Within r2SCAN-D4//ωB97X-D3(BJ), the gas-phase dissociative electron attachment e⁻ + SnCl2(OEt) → SnCl(OEt) + Cl⁻ (remark: not checked against measurements) is found to have a thermochemical threshold at 0 K of -1.56 eV.